- Ra21Hg14Sb4 (space group Fmmm): r2SCAN+rVV10 magnetic moment per atom 0.00 μB per atom
- Zr4N5 (space group I4): r2SCAN magnetic moment per atom 0.00 μB per atom
- monoclinic Zn5Ga16Sn3As24 (space group P2, No. 3): r2SCAN magnetic moment per atom 0.00 μB per atom
- full-Heusler LiPd2Si: r2SCAN magnetic moment per atom 0.00 μB per atom